DFT results

Formula	Case	Functional	Remark	Shortest Zn-Zn internuclear distance in the cluster [angstrom]	Shortest distance to a surface H atom [angstrom]	Overall charge state of the cluster from Bader charge analysis [e]	Total Hirshfeld spin moment of the cluster [μB]	Adhesion energy of the cluster to the support, without cluster relaxation energy (positive = attractive) [eV]
4-atom Zn cluster on TiN(111) terminated by a complete NH layer at the positions of the next N layer	lowest-energy 2D structure, lying flat	r2SCAN+rVV10	an idealized termination	2.60	2.50	0.06	0.0	0.99